Calculated properties

When a Re atom occupying a Si lattice site in α-quartz SiO₂ (charge -1, spin 2, about C2 symmetry, nucleus: O with 1 Si at 1.58 Å and 1 Re at 1.97 Å, 1.97 Å from the atom with the most spin, mean of 2 alike) is calculated with r²SCAN on HSE06 geometries (remark: the ground state is unsure; in a test radical the isotropic part was over 25% off the all-electron value), the ¹⁷O Fermi contact term is -9.50 MHz and the ¹⁷O dipolar hyperfine coupling T (A∥ = a_iso + 2T) is 2.62 MHz.